When SnSbSe (C2/m, No. 12) is calculated with DFT-HSE06, the calculated E_gap is 0.59 eV.